Relaxed structures from a DFT study of interstitial Ta in ScAl7N8 (Cm)

They can include metastable forms and reference structures, such as a clean host or a free molecule. Learned potentials proposed many of the starting structures, and made any amorphous part.

A periodic cell (Al56N64Sc8Ta, charge -3), relaxed in r2SCAN with forces of up to 0.18 eV/Å left:
129
Lattice="-10.0372 -6.3218 -0.0035 10.0372 -6.3218 0.0035 0.0141 -6.3218 10.9645" pbc="T T T"
N 1.895 -9.555 0.007
Al -0.045 -9.51 0.045
Sc 5.078 -9.291 0.013
N -3.033 -6.355 0.014
N -8.039 -6.294 0.001
Al -5.006 -6.335 0.036
Sc 4.671 -3.457 0.132
Al 7.536 -7.953 0.828
Al -2.625 -11.063 0.933
Al 2.545 -11.09 0.929
Al -2.544 -7.983 0.93
Al -7.509 -7.848 0.927
Al -2.46 -4.777 0.938
N -0.652 -8.034 1.032
Al 2.309 -8 0.976
N -5.616 -7.839 0.974
N 5.502 -5.23 1.003
N -5.593 -4.806 0.969
Ta 1.924 -4.668 1.025
N -0.551 -4.62 1.039
N -0.619 -1.666 1.024
N -0.636 -10.939 1.05
N 4.136 -7.8 1.139
Al 3.868 -5.959 1.306
Al -5.001 -7.883 2.725
N 6.911 -7.863 2.724
Al -5.014 -4.759 2.72
Al 0.02 -1.599 2.739
Al -4.762 -11.015 2.827
Al 0.004 -11.034 2.761
N 1.936 -11.048 2.769
N -8.106 -7.919 2.766
N -3.098 -7.897 2.773
Al -0.047 -7.911 2.781
N 1.829 -7.926 2.835
Al 5.028 -7.906 2.763
N -3.095 -4.752 2.753
N -2.913 -11.05 2.93
Al -0.165 -4.687 2.866
N 1.655 -4.664 3.123
N -5.647 -6.32 3.548
N 4.384 -6.262 3.477
Al 2.501 -12.646 3.646
Al -7.394 -9.491 3.635
N -0.6 -9.469 3.611
Al 7.455 -9.441 3.635
Al 2.453 -6.275 3.613
N -0.742 -3.084 3.581
Al -2.391 -12.665 3.681
N -0.486 -12.659 3.69
N -5.471 -9.468 3.699
Al -2.457 -9.45 3.702
Al 2.553 -9.481 3.669
N 4.482 -9.483 3.684
Al -2.501 -6.33 3.663
N -0.621 -6.334 3.691
Sc -9.949 -9.463 5.423
N -2.953 -12.672 5.493
Al 0.058 -12.663 5.525
N 2.016 -12.649 5.516
Sc 5.004 -12.644 5.5
N -3.005 -9.476 5.532
Sc 0.036 -9.497 5.508
N 2.101 -9.497 5.504
Al 5.04 -9.482 5.526
N 6.968 -9.471 5.488
N -7.879 -9.444 5.498
N -2.965 -6.309 5.487
Al 0.059 -6.307 5.491
N 2.018 -6.329 5.509
Sc 5.01 -6.324 5.455
Al -4.949 -9.467 5.55
Al -2.458 -14.23 6.437
Al -2.461 -11.098 6.425
Al -7.443 -11.035 6.413
Al 7.592 -11.042 6.385
Al -2.432 -7.882 6.398
Al 2.584 -7.913 6.42
N -0.553 -7.799 6.425
N -0.555 -4.791 6.411
N -0.564 -14.162 6.467
Al 2.606 -14.233 6.471
N -0.577 -11.179 6.462
Al 2.571 -11.06 6.456
N -5.56 -10.98 6.468
N 4.445 -10.963 6.48
N -5.549 -7.991 6.513
N 4.459 -7.983 6.475
N -3.092 -14.251 8.227
Al 0.053 -14.205 8.241
N 1.964 -14.201 8.245
N -3.095 -11.062 8.216
Al 0.039 -11.1 8.227
N 1.939 -11.091 8.247
Al -9.941 -11.029 8.172
N -8.048 -11.044 8.213
Al 5.089 -11.032 8.236
N 7.005 -11.04 8.183
N -3 -7.91 8.185
Al 0.105 -7.899 8.174
N 1.988 -7.897 8.198
Al -4.995 -14.255 8.269
Al -4.998 -11.052 8.255
Al -4.914 -7.92 8.29
Al 7.746 -12.624 8.942
N -0.446 -6.305 8.878
N -0.675 -12.647 8.967
N -5.63 -9.488 9.05
N 4.407 -9.497 9.045
N -0.533 -15.805 9.137
Al 2.526 -15.788 9.149
Al -2.541 -12.656 9.104
N 4.554 -12.617 9.102
Al -2.427 -9.499 9.095
N -0.529 -9.477 9.066
Al 2.529 -9.487 9.109
Al -2.476 -15.809 9.175
Al -7.494 -12.641 9.158
N -5.556 -12.648 9.152
Al 2.634 -12.629 9.213
Al 5.676 -12.965 10.698
N 7.574 -12.614 10.766
N 1.837 -9.258 10.844
N -3.027 -15.798 10.944
N 1.855 -12.869 10.881
Sc -0.161 -12.678 10.943
Sc 9.851 -12.608 10.942
N -2.807 -9.613 10.911
Al -0.095 -9.409 10.937

A periodic cell (Al56N64Sc8Ta, charge +1, atomic moments summing to 1.2 μB), relaxed in r2SCAN:
129
Lattice="-10.0372 -6.3218 -0.0035 10.0372 -6.3218 0.0035 0.0141 -6.3218 10.9645" pbc="T T T"
Al -0.022 -9.516 0.042
N 1.965 -9.527 0.013
Sc 4.978 -9.462 0.025
N -8.016 -6.292 0.002
Al -4.972 -6.34 0.026
N -2.993 -6.323 0.024
Sc 9.942 -6.299 0.007
N -2.97 -3.17 0.01
Sc 4.841 -3.298 0.083
Al 2.534 -11.092 0.95
Al 2.398 -7.939 0.893
Al -7.494 -7.825 0.942
Ta 1.911 -4.724 0.94
Al -2.629 -11.066 0.969
N -0.659 -10.967 1.015
Al -2.52 -7.97 0.957
N -0.629 -8.045 1.025
Al 7.632 -7.955 0.968
N -5.601 -7.819 0.991
N 4.402 -7.673 0.974
N -5.597 -4.828 0.979
Al -2.482 -4.725 0.958
N -0.538 -4.615 1.015
N -0.564 -1.671 1.036
N 5.393 -5.038 1.088
Al 3.909 -5.945 1.596
Al -4.993 -4.762 2.744
Al 0 -11.036 2.756
N 1.933 -11.041 2.756
Al -9.98 -7.922 2.772
N -8.076 -7.921 2.765
Al -4.988 -7.865 2.752
N -3.085 -7.896 2.783
Al 0.013 -7.901 2.759
N 1.933 -7.889 2.751
Al 5.098 -7.922 2.777
N 6.957 -7.857 2.762
N -3.078 -4.744 2.766
N -2.844 -11.042 2.941
Al -4.657 -10.943 2.928
Al -0.149 -4.687 2.867
N 1.72 -4.668 3.008
N 4.368 -6.24 3.434
N -5.647 -6.307 3.547
N -0.544 -9.447 3.597
N -0.707 -3.097 3.592
Al -2.347 -12.657 3.724
N -0.459 -12.659 3.696
Al 2.5 -12.63 3.651
Al -7.432 -9.464 3.693
N -5.506 -9.467 3.687
Al 2.558 -9.48 3.655
N 4.492 -9.464 3.653
Al 7.485 -9.458 3.681
Al -2.399 -9.421 3.719
Al -2.476 -6.329 3.679
N -0.574 -6.332 3.691
Al 2.393 -6.286 3.7
N -2.972 -12.656 5.504
Al 0.066 -12.648 5.536
N 2.015 -12.636 5.513
Sc 5.008 -12.634 5.49
Sc -10.005 -9.47 5.478
N -7.93 -9.464 5.506
Al -4.955 -9.47 5.545
N -3.015 -9.469 5.53
Sc 0.04 -9.482 5.519
N 2.107 -9.476 5.486
Al 5.04 -9.474 5.531
N 6.971 -9.474 5.513
N -2.961 -6.313 5.497
Al 0.015 -6.313 5.531
N 1.988 -6.323 5.532
Sc 5 -6.324 5.456
Al -2.468 -14.218 6.445
Al 2.573 -14.231 6.438
Al -2.46 -11.08 6.435
Al 7.575 -11.058 6.425
Al -7.466 -11.035 6.436
Al 2.566 -11.046 6.439
Al -2.454 -7.882 6.427
Al 2.571 -7.91 6.433
N -0.581 -14.14 6.47
N -0.578 -11.161 6.467
N -5.577 -10.984 6.465
N 4.443 -10.96 6.483
N -5.585 -7.992 6.476
N 4.448 -7.972 6.476
N -0.578 -7.802 6.471
N -0.578 -4.809 6.462
N -3.091 -14.25 8.237
Al 0.037 -14.21 8.229
N 1.953 -14.218 8.224
Al -9.972 -11.052 8.213
N -8.069 -11.063 8.232
Al -4.993 -11.056 8.24
Al 0.024 -11.088 8.228
N 1.939 -11.077 8.246
N 6.985 -11.059 8.239
N -3.098 -11.047 8.237
Al 5.082 -11.036 8.228
Al -4.963 -7.933 8.212
N -3.065 -7.918 8.223
Al 0.072 -7.884 8.211
N 1.967 -7.883 8.216
Al -4.985 -14.25 8.254
Al 7.661 -12.66 9.025
N -0.676 -12.647 8.961
N 4.409 -9.498 9.049
N -0.527 -6.311 8.974
Al 2.511 -15.802 9.123
Al -2.544 -12.651 9.09
Al 2.58 -12.66 9.128
N 4.531 -12.651 9.134
N -5.626 -9.479 9.05
Al -2.46 -9.485 9.123
N -0.553 -9.472 9.114
Al 2.532 -9.465 9.081
Al -2.455 -15.802 9.165
N -0.522 -15.8 9.152
Al -7.469 -12.638 9.152
N -5.539 -12.647 9.158
N 1.833 -12.816 10.833
Al 5.444 -12.732 10.771
N -3.017 -15.789 10.947
N 7.287 -12.766 10.866
Sc -0.233 -12.699 10.92
Al -0.051 -9.399 10.934
N 1.903 -9.296 10.873

A periodic cell (Al56N64Sc8Ta, charge -1), relaxed in r2SCAN with forces of up to 0.13 eV/Å left:
129
Lattice="-10.0372 -6.3218 -0.0035 10.0372 -6.3218 0.0035 0.0141 -6.3218 10.9645" pbc="T T T"
N 1.969 -9.521 0.031
Sc 4.937 -9.453 0.032
Al -4.999 -6.356 0.039
N -8.042 -6.288 0.009
N -3.036 -6.314 0.029
Sc 9.906 -6.291 0.006
N -3.016 -3.157 0.01
Al -0.026 -9.488 0.057
Sc 4.608 -3.403 0.15
Al -2.544 -7.972 0.946
Al 2.413 -7.906 0.92
Al 2.511 -11.091 0.96
Al -2.641 -11.044 0.969
N -0.658 -10.956 1.026
N -0.656 -8.029 1.038
Al 7.619 -7.954 0.965
Al -7.513 -7.836 0.954
N -5.628 -7.815 1.007
N 4.413 -7.656 0.973
N -5.621 -4.831 0.989
Al -2.512 -4.712 0.958
Ta 1.906 -4.75 0.959
N -0.619 -4.568 1.031
N -0.578 -1.66 1.041
N 5.487 -5.063 1.108
Al 3.905 -5.852 1.531
Al -4.999 -7.863 2.75
Al -0.016 -11.03 2.767
N 1.92 -11.045 2.775
Al -9.996 -7.922 2.776
N -8.096 -7.92 2.781
N -3.097 -7.887 2.79
Al 0.002 -7.893 2.76
N 1.913 -7.91 2.775
Al 5.083 -7.887 2.764
N 6.947 -7.847 2.766
Al -5.016 -4.755 2.751
N -3.11 -4.735 2.778
Al -4.661 -10.937 2.923
Al -0.163 -4.676 2.852
N -2.837 -11.029 2.975
N 1.667 -4.671 3.07
N 4.385 -6.227 3.437
N -0.553 -9.439 3.613
N -5.661 -6.302 3.559
N -0.734 -3.087 3.6
N -0.469 -12.656 3.711
Al -2.358 -12.649 3.734
Al 2.487 -12.638 3.66
Al -7.416 -9.494 3.655
N -5.484 -9.451 3.712
Al 2.545 -9.476 3.664
Al -2.409 -9.408 3.731
N 4.482 -9.447 3.655
Al 7.466 -9.449 3.683
Al -2.488 -6.322 3.676
N -0.6 -6.329 3.693
Al 2.418 -6.273 3.651
N -2.976 -12.658 5.519
N 2.007 -12.635 5.524
Sc 5.001 -12.633 5.497
Sc -9.987 -9.469 5.463
N -7.915 -9.457 5.5
N -3.013 -9.462 5.547
Sc 0.034 -9.478 5.531
N 2.101 -9.482 5.499
Al 5.027 -9.468 5.535
N 6.956 -9.469 5.519
N -2.968 -6.305 5.502
Al 0.029 -6.305 5.514
N 1.999 -6.327 5.519
Sc 4.988 -6.323 5.454
Al 0.058 -12.65 5.551
Al -4.956 -9.465 5.552
Al 2.573 -14.231 6.447
Al -2.467 -11.079 6.448
Al -7.467 -11.034 6.427
Al 7.578 -11.048 6.423
Al -2.451 -7.874 6.428
Al 2.564 -7.906 6.437
Al -2.469 -14.219 6.458
N -0.579 -14.148 6.48
N -0.585 -11.159 6.479
N -5.576 -10.98 6.471
Al 2.56 -11.049 6.457
N 4.437 -10.957 6.485
N -5.584 -7.989 6.48
N 4.441 -7.969 6.485
N -0.576 -7.79 6.468
N -0.573 -4.802 6.453
N -3.101 -14.246 8.244
N 1.958 -14.205 8.228
N -8.072 -11.057 8.231
Al -5.005 -11.058 8.249
Al 0.019 -11.09 8.25
N 6.99 -11.05 8.232
Al -9.976 -11.038 8.211
N -3.109 -11.045 8.248
Al 5.082 -11.026 8.238
Al -4.96 -7.932 8.211
N -3.061 -7.919 8.216
Al 0.066 -7.883 8.216
N 1.957 -7.886 8.218
Al -4.997 -14.258 8.276
Al 0.042 -14.195 8.25
N 1.928 -11.082 8.252
Al 7.658 -12.656 9.017
N -0.695 -12.641 8.972
N -5.634 -9.475 9.044
N 4.395 -9.5 9.046
N -0.529 -6.302 8.96
Al 2.501 -15.786 9.133
Al -2.553 -12.651 9.11
N 4.559 -12.659 9.112
Al -2.473 -9.481 9.137
N -0.571 -9.465 9.12
Al 2.522 -9.478 9.102
Al -2.478 -15.796 9.197
N -0.525 -15.794 9.159
Al -7.489 -12.641 9.161
N -5.559 -12.644 9.164
Al 2.601 -12.64 9.186
N 1.791 -12.892 10.818
N 7.307 -12.777 10.846
Al 5.45 -12.721 10.771
Sc -0.219 -12.653 10.948
N 1.887 -9.273 10.87
N -3.034 -15.787 10.957
Al -0.032 -9.405 10.951

A periodic cell (Al56N64Sc8Ta, atomic moments summing to 0.6 μB), relaxed in r2SCAN:
129
Lattice="-10.0372 -6.3218 -0.0035 10.0372 -6.3218 0.0035 0.0141 -6.3218 10.9645" pbc="T T T"
N 1.97 -9.523 0.021
Sc 4.948 -9.464 0.029
Al -4.993 -6.351 0.034
N -8.034 -6.298 0.005
N -3.025 -6.317 0.029
Sc 9.92 -6.299 0.008
N -3.007 -3.161 0.007
Al -0.022 -9.502 0.05
Sc 4.72 -3.353 0.138
Al -2.531 -7.966 0.95
Al 2.419 -7.919 0.903
Al -7.513 -7.849 0.942
Al -2.634 -11.06 0.967
Al 2.518 -11.098 0.954
N -0.658 -10.962 1.019
N -0.639 -8.032 1.028
Al 7.628 -7.962 0.968
N -5.62 -7.82 1.001
N 4.417 -7.67 0.982
N -5.614 -4.834 0.989
Al -2.51 -4.715 0.959
Ta 1.925 -4.745 0.986
N -0.609 -4.573 1.023
N -0.57 -1.669 1.044
N 5.459 -5.071 1.096
Al 3.928 -5.906 1.584
Al -0.008 -11.037 2.76
N 1.927 -11.048 2.767
Al -9.988 -7.927 2.778
N -8.087 -7.926 2.772
Al -4.994 -7.865 2.752
N -3.091 -7.893 2.786
Al 0.008 -7.898 2.758
N 1.924 -7.903 2.76
Al 5.097 -7.913 2.778
N 6.957 -7.855 2.769
Al -5.009 -4.762 2.752
N -3.099 -4.74 2.778
Al -4.654 -10.936 2.928
Al -0.174 -4.687 2.853
N -2.836 -11.037 2.96
N 1.686 -4.682 3.028
N 4.382 -6.237 3.442
N -0.547 -9.445 3.603
N -5.655 -6.309 3.557
N -0.72 -3.097 3.604
Al -2.35 -12.655 3.732
N -0.462 -12.66 3.707
Al 2.492 -12.64 3.654
Al -7.419 -9.484 3.664
N -5.489 -9.458 3.705
Al 2.55 -9.482 3.658
N 4.486 -9.459 3.66
Al 7.475 -9.457 3.688
Al -2.403 -9.415 3.726
Al -2.485 -6.328 3.679
N -0.591 -6.332 3.693
Al 2.406 -6.291 3.676
N -2.974 -12.661 5.514
Al 0.061 -12.653 5.547
N 2.011 -12.64 5.518
Sc 5.003 -12.637 5.497
Sc -9.997 -9.469 5.478
N -7.922 -9.468 5.494
N -3.011 -9.469 5.541
Sc 0.036 -9.484 5.525
N 2.103 -9.482 5.491
Al 5.034 -9.474 5.538
N 6.962 -9.474 5.521
N -2.967 -6.31 5.501
Al 0.02 -6.311 5.522
N 1.994 -6.328 5.523
Sc 4.996 -6.33 5.46
Al -4.952 -9.469 5.551
Al 2.573 -14.239 6.436
Al -2.462 -11.084 6.445
Al 7.576 -11.055 6.427
Al -7.465 -11.039 6.43
Al 2.562 -11.05 6.446
Al -2.453 -7.88 6.428
Al 2.566 -7.912 6.435
Al -2.47 -14.222 6.458
N -0.582 -14.145 6.483
N -0.581 -11.164 6.477
N -5.575 -10.985 6.468
N 4.439 -10.962 6.489
N -5.586 -7.994 6.482
N 4.444 -7.975 6.487
N -0.577 -7.799 6.467
N -0.576 -4.809 6.459
N -3.096 -14.248 8.247
Al 0.034 -14.204 8.248
N 1.952 -14.223 8.219
N -8.071 -11.064 8.228
Al -4.997 -11.062 8.245
N -3.101 -11.052 8.245
Al 0.02 -11.092 8.242
N 1.935 -11.085 8.246
N 6.988 -11.056 8.239
Al -9.974 -11.048 8.214
Al 5.083 -11.034 8.238
Al -4.962 -7.933 8.214
N -3.064 -7.92 8.218
Al 0.067 -7.888 8.211
N 1.96 -7.885 8.214
Al -4.993 -14.261 8.273
Al 7.663 -12.662 9.018
N -0.678 -12.644 8.986
N -5.632 -9.48 9.044
N -0.526 -6.311 8.965
Al 2.505 -15.803 9.126
Al -2.542 -12.653 9.111
Al 2.587 -12.666 9.132
N 4.544 -12.656 9.133
Al -2.471 -9.485 9.131
N -0.568 -9.471 9.116
Al 2.518 -9.471 9.089
N 4.396 -9.507 9.06
Al -2.471 -15.8 9.19
N -0.526 -15.802 9.159
Al -7.482 -12.642 9.157
N -5.553 -12.649 9.162
N 1.857 -12.835 10.817
Al 5.464 -12.744 10.773
N 7.312 -12.78 10.852
Al -0.044 -9.403 10.944
N 1.877 -9.3 10.857
N -3.035 -15.788 10.961
Sc -0.192 -12.664 10.957

A periodic cell (Al28N32Sc4Ta, charge +1, atomic moments summing to 1.3 μB), relaxed in r2SCAN with forces of up to 0.42 eV/Å left:
65
Lattice="-5.0116 6.3218 5.4805 5.0116 6.3218 -5.4805 -5.0257 6.3218 -5.484" pbc="T T T"
Al -0.128 11.229 -8.107
N -0.57 9.497 -7.473
Al -2.512 9.497 -7.315
Al -2.49 12.705 -7.288
N -0.582 12.756 -7.246
N -2.915 6.344 -5.484
N 1.965 6.378 -5.489
Al -4.998 9.498 -5.459
N -3.033 9.497 -5.477
Sc 0 9.497 -5.481
N 2.061 9.498 -5.484
N -2.914 12.651 -5.484
Sc -5.001 12.789 -5.451
Sc -5.001 18.85 -5.451
Al 0.065 6.369 -5.448
Al -2.476 7.909 -4.571
N -5.604 7.968 -4.55
N -5.604 11.027 -4.55
Al -2.476 11.085 -4.571
N -0.598 7.828 -4.529
Al 2.558 7.94 -4.543
N -0.598 11.167 -4.529
Al -2.239 14.088 -4.548
N -5.815 14.317 -4.376
N -5.814 17.322 -4.377
Ta -4.16 15.819 -4.119
N -3.109 4.76 -2.773
Al -5.023 7.933 -2.792
N -3.15 7.872 -2.793
Al -0.014 7.917 -2.761
Al -5.023 11.062 -2.791
N -3.149 11.123 -2.793
Al -0.013 11.078 -2.761
N -3.109 14.235 -2.772
N 1.909 7.935 -2.714
Al 0.045 4.795 -2.642
N 1.93 4.782 -2.647
Al -5.14 14.087 -2.625
N -0.792 9.498 -2.078
N -5.589 9.497 -2.013
Al -2.67 9.497 -2.024
N -0.646 6.369 -1.904
N -0.645 12.626 -1.904
Al -2.436 3.176 -1.805
N -0.542 3.176 -1.82
Al -2.519 6.353 -1.848
Al -7.491 9.497 -1.805
Al -7.501 12.611 -1.807
N -5.593 12.561 -1.765
Al -2.518 12.641 -1.848
Al -0.895 9.497 -0.238
N -2.89 9.497 -0.07
Al -4.947 6.303 0.032
N -3.047 6.295 -0.009
Sc -5.152 9.497 -0.011
N -7.399 9.497 0.114
Al -2.454 4.733 0.938
Al -7.251 11.228 0.932
Al -2.653 7.864 0.992
Al -2.653 11.13 0.992
N -5.397 7.759 1.053
N -5.398 11.236 1.053
N -3.102 4.737 2.767
Al -4.966 7.878 2.839
N -3.081 7.89 2.833

A periodic cell (Al28N32Sc4Ta, charge +1, net moment 2 μB), relaxed in HSE06:
65
Lattice="-5.0116 6.3218 5.4805 5.0116 6.3218 -5.4805 -5.0257 6.3218 -5.484" pbc="T T T"
Al -0.013 11.073 -8.259
Al -2.555 15.825 -7.352
N -0.659 9.614 -7.332
Al -2.504 12.658 -7.31
N -0.539 12.666 -7.316
Al -2.495 9.605 -7.246
N -3.282 12.505 -5.615
N -3.259 16.004 -5.599
N -3.052 6.345 -5.46
N 2.009 9.494 -5.459
Al -0.019 6.303 -5.432
N 1.926 6.329 -5.432
Al -5.022 9.49 -5.421
N -3.085 9.482 -5.439
Sc -0.053 9.544 -5.435
Al -2.515 7.9 -4.553
Al -2.679 11.082 -4.572
Ta -3.192 14.269 -4.557
N -0.628 7.841 -4.54
Al 2.496 7.921 -4.536
N -5.656 7.98 -4.516
N -0.663 11.338 -4.52
N -5.616 14.367 -4.474
N -5.71 17.363 -4.506
N -5.61 10.929 -4.432
Al -1.15 13.084 -3.908
N -3.121 4.714 -2.771
Al 0.013 4.778 -2.765
Al -5.038 7.939 -2.756
N -3.136 7.928 -2.753
Al 0.002 7.909 -2.776
N 1.902 4.767 -2.74
N 1.902 7.916 -2.731
Al -5.034 11.035 -2.682
N -3.132 11.09 -2.724
Al 0.023 11.069 -2.726
Al -5.269 14.285 -2.611
N -3.372 14.291 -2.498
N -0.642 6.349 -2.067
N -0.687 12.758 -2.06
Al -2.475 6.317 -2.005
N -5.686 9.469 -1.901
N -0.626 9.517 -1.899
Al -2.49 3.171 -1.813
N -0.531 3.193 -1.8
Al -2.541 9.5 -1.846
Al -7.459 12.61 -1.755
N -5.594 12.598 -1.772
Al -2.696 12.692 -1.789
Al -4.627 6.235 -0.2
N -2.759 6.203 -0.119
Sc -0.349 6.297 -0.061
N -3.004 9.513 -0.034
Al -0.206 9.574 -0.036
Sc -0.091 12.658 -0.038
Sc -5.196 9.337 0.07
Al -2.559 11.05 0.937
Al -7.532 11.1 0.914
Al -2.427 4.662 0.967
Al -2.675 7.918 0.96
N -5.644 11.109 0.96
N -4.634 7.618 1.08
N -3.118 4.79 2.73
N -2.833 7.945 2.935
Al -4.67 8.036 2.933

A periodic cell (Al28N32Sc4Ta, net moment 1 μB), relaxed in HSE06 with forces of up to 0.42 eV/Å left:
65
Lattice="-5.0116 6.3218 5.4805 5.0116 6.3218 -5.4805 -5.0257 6.3218 -5.484" pbc="T T T"
Al -0.013 11.069 -8.267
Al -2.564 15.822 -7.351
N -0.666 9.621 -7.332
Al -2.497 12.662 -7.313
N -0.528 12.662 -7.324
Al -2.5 9.617 -7.233
N -3.28 12.483 -5.644
N -3.279 16.005 -5.62
N 2.02 9.492 -5.476
N -3.053 6.34 -5.45
Al -0.015 6.297 -5.437
N 1.931 6.329 -5.448
Al -5.007 9.505 -5.408
N -3.074 9.494 -5.419
Sc -0.043 9.544 -5.442
Al -2.511 7.9 -4.55
Al -2.659 11.113 -4.56
N -0.624 7.841 -4.545
Al 2.501 7.92 -4.549
N -5.649 7.988 -4.515
N -0.645 11.337 -4.525
Ta -3.16 14.235 -4.514
N -5.666 14.399 -4.477
N -5.714 17.364 -4.512
N -5.609 10.936 -4.42
Al -1.138 13.115 -3.92
N -3.123 4.711 -2.773
Al 0.02 4.79 -2.763
Al -5.036 7.941 -2.751
N -3.134 7.921 -2.752
Al 0.001 7.914 -2.779
N 1.908 4.772 -2.748
N 1.901 7.916 -2.748
Al -5.04 11.027 -2.666
N -3.144 11.073 -2.715
Al 0.021 11.075 -2.732
Al -5.297 14.285 -2.622
N -3.403 14.284 -2.481
N -0.636 6.359 -2.064
N -0.674 12.761 -2.055
Al -2.465 6.309 -2.005
N -5.698 9.46 -1.894
N -0.635 9.521 -1.907
Al -2.469 3.159 -1.845
N -0.507 3.209 -1.782
Al -2.556 9.495 -1.829
Al -7.471 12.608 -1.75
N -5.61 12.595 -1.769
Al -2.686 12.685 -1.819
Al -4.613 6.231 -0.202
N -2.749 6.191 -0.132
Sc -0.323 6.319 -0.042
N -3.041 9.516 -0.033
Al -0.184 9.575 -0.039
Sc -0.092 12.66 -0.035
Sc -5.311 9.289 0.117
Al -2.568 11.04 0.922
Al -7.536 11.071 0.911
Al -2.421 4.663 0.956
Al -2.669 7.936 0.953
N -5.646 11.118 0.965
N -4.586 7.593 1.089
N -3.12 4.789 2.721
Al -4.67 8.046 2.932
N -2.834 7.953 2.959

A periodic cell (Al28N32Sc4Ta, charge -1), relaxed in HSE06 with forces of up to 0.18 eV/Å left:
65
Lattice="-5.0116 6.3218 5.4805 5.0116 6.3218 -5.4805 -5.0257 6.3218 -5.484" pbc="T T T"
Al -0.01 11.062 -8.278
N -0.675 9.627 -7.334
Al -2.476 12.683 -7.264
N -0.509 12.653 -7.35
Al -2.555 15.809 -7.348
Al -2.507 9.628 -7.224
N -3.329 12.415 -5.648
N -3.258 16.021 -5.615
N 1.941 6.325 -5.455
Sc -0.034 9.542 -5.453
N 2.026 9.491 -5.479
N -3.055 6.342 -5.442
Al -0.005 6.287 -5.443
Al -5.001 9.522 -5.401
N -3.069 9.489 -5.404
N -0.617 7.84 -4.55
Al 2.501 7.918 -4.553
Al -2.505 7.9 -4.548
N -5.648 7.995 -4.52
Al -2.648 11.119 -4.547
N -0.636 11.335 -4.533
Ta -3.156 14.24 -4.548
N -5.671 14.398 -4.462
N -5.711 17.359 -4.522
N -5.621 10.942 -4.412
Al -1.149 13.152 -3.963
N -3.123 4.705 -2.772
Al 0.031 4.797 -2.763
Al -5.033 7.944 -2.755
N -3.13 7.921 -2.752
Al 0.003 7.914 -2.779
N 1.917 4.787 -2.746
N 1.899 7.913 -2.749
Al -5.039 11.026 -2.663
N -3.145 11.064 -2.706
Al 0.018 11.088 -2.74
Al -5.283 14.288 -2.617
N -3.425 14.281 -2.453
N -0.647 6.363 -2.074
N -0.668 12.761 -2.054
Al -2.474 6.304 -2.002
Al -2.462 3.138 -1.864
N -5.693 9.461 -1.907
N -0.629 9.524 -1.91
N -0.498 3.219 -1.773
Al -2.558 9.494 -1.818
N -5.618 12.591 -1.767
Al -2.671 12.696 -1.843
Al -7.475 12.61 -1.746
Al -4.629 6.25 -0.206
N -2.76 6.185 -0.137
Sc -0.325 6.329 -0.051
N -3.03 9.513 -0.032
Al -0.17 9.564 -0.038
Sc -0.094 12.661 -0.033
Sc -5.414 9.233 0.131
Al -2.57 11.034 0.92
Al -7.526 11.08 0.921
Al -2.427 4.667 0.954
Al -2.668 7.948 0.96
N -5.641 11.117 0.967
N -4.557 7.596 1.101
N -3.122 4.787 2.724
Al -4.68 8.047 2.928
N -2.841 7.959 2.983

A periodic cell (Al28N32Sc4Ta, charge -3), relaxed in HSE06 with forces of up to 0.20 eV/Å left:
65
Lattice="-5.0116 6.3218 5.4805 5.0116 6.3218 -5.4805 -5.0257 6.3218 -5.484" pbc="T T T"
Al 0.004 11.087 -8.193
Al -2.57 15.83 -7.361
N -0.712 9.627 -7.311
N -0.518 12.692 -7.316
Al -2.543 9.613 -7.21
Al -2.462 12.702 -7.215
N -3.308 12.447 -5.584
N -3.28 16.073 -5.635
N 2.214 9.379 -5.53
Sc 0.101 9.712 -5.467
Al -0.013 6.323 -5.441
N 1.933 6.306 -5.448
N -3.016 6.357 -5.442
N -3.185 9.462 -5.428
Al -2.482 7.943 -4.572
N -0.596 7.894 -4.561
Al 2.535 7.873 -4.545
N -5.622 7.952 -4.488
Al -2.784 11.037 -4.502
Ta -3.157 14.312 -4.51
N -5.704 17.375 -4.469
N -5.659 10.957 -4.425
N -0.933 11.221 -4.381
N -5.613 14.436 -4.421
Al -1.192 13.06 -4.156
N -3.086 4.734 -2.777
Al 0.054 4.786 -2.788
Al 0.01 7.936 -2.802
N -3.113 7.951 -2.77
N 1.929 4.802 -2.72
Al -5.022 7.939 -2.731
N 1.903 7.922 -2.743
Al -5.102 11.04 -2.661
Al -0.049 11.077 -2.74
N -3.231 11.066 -2.646
Al -5.287 14.311 -2.582
N -3.437 14.278 -2.44
N -0.573 6.358 -2.11
Al -2.398 6.356 -2.033
N -0.681 12.738 -2.005
Al -2.417 3.12 -1.904
N -5.709 9.465 -1.897
N -0.65 9.509 -1.856
N -0.477 3.199 -1.833
Al -2.574 9.504 -1.789
Al -7.509 12.615 -1.773
N -5.654 12.611 -1.767
Al -2.651 12.702 -1.846
Al -4.422 6.009 -0.216
N -2.522 6.397 -0.189
Sc -0.331 6.371 -0.037
N -3.037 9.522 0.007
Al -0.17 9.592 -0.006
Sc -0.05 12.645 -0.011
Al -0.088 3.176 0.063
Sc -5.402 9.179 0.131
Al -2.524 4.698 0.824
Al -2.654 7.942 0.941
Al -2.562 11.044 0.949
Al -7.494 11.083 0.913
N -5.614 11.108 0.936
N -4.554 7.456 1.039
N -3.159 4.787 2.701
Al -4.749 7.973 2.856
N -2.89 7.958 2.95
